Calculated properties

glassy InGaZnO4, Ga atom (bonded to 4 O; to 5 O without the defect; 2.28 Å from the defect) at an O vacancy (charge +2; the missing O was bonded to 2 Ga and 1 Zn; nearest metals Zn at 1.8 Å, Ga at 2.2 Å, Ga at 2.3 Å, Zn at 2.9 Å and Zn at 3.4 Å)
functional: HSE06 on r2SCAN geometries
remark: such values missed their lab check; a learned potential made the glass
quadrupole coupling C_Q of ⁷¹Ga: -12.7 MHz